Calculated properties

When a Zn atom (bonded to 4 O at 1.87 to 2.14 Å) in low-density amorphous InGaZnO$_{4}$ (4.75 g/cm³) (melt-quench model no. 4, without defects) is calculated with LAK on r2SCAN geometries (remark: such values missed their lab check; a learned potential made the glass), the quadrupole coupling C_Q of ⁶⁷Zn is 35.2 MHz.